First-principles data

Task: estimate the DFT-r2SCAN result for PdAuS2 [R-3m].
Answer: electric field gradient Vzz at S 1.35 ×10²¹ V/m², S quadrupolar asymmetry parameter ηQ 0.00, absolute value of the nuclear quadrupole coupling constant of sulfur 2.27 MHz and highest S NQR frequency 1.13 MHz

Q: What does DFT-HSE06 give for LiPb2BiTe4 [P2/m]?
A: The calculated band gap is 0.40 eV.

Task: estimate the DFT-r2SCAN result for La3Cu2Ge3 [Cmcm, no. 63].
Answer: Ge 4s orbital occupancy per atom 1.4, barycentre of the filled part of the Ge 4s band referenced to the Fermi energy -8.57 eV, Ge 4p orbital occupancy per atom 3.1 and barycentre of the filled part of the Ge 4p band referenced to the Fermi energy -2.38 eV

Task: estimate the DFT-r2SCAN result for La3CrC3 [Cmcm, no. 63].
Answer: avg. Bader vol. (La) 21.9 Å3, avg. Bader vol. (Cr) 13.6 Å3 and avg. Bader vol. (C) 17.7 Å3